DFT results

Crystal, Case, Functional, Remark, Result
"Cu(111) surface, no adsorbates or surface termination groups", "reaction EtSH → SEt* + H* (dissociative adsorption), in-plane supercell area 0.88 nm²", r2SCAN+rVV10, -, d(H–S) at the TS (bond cleaved) 1.67 angstrom; lower bound on the size of the imaginary frequency along the reaction coordinate at the TS 910 1/cm
bare (0001) face of ruthenium, "reaction C2H5S* → C2H4 + SH* at a full inhibitor layer of ethanethiol (bound by EtSH → C2H5S* + ½ H2; 6.3 per nm²), in-plane cell area 1.57 nm²", r2SCAN+rVV10, the saddle covers only part of the step, d_TS(H–S) of the bond formed in the reaction 1.58 angstrom; d_TS(S–C) of the bond cleaved in the reaction 3.76 angstrom; d_TS(C–H) of the bond cleaved in the reaction 1.42 angstrom; lower bound for the imaginary normal-mode frequency of the first-order saddle point 935 1/cm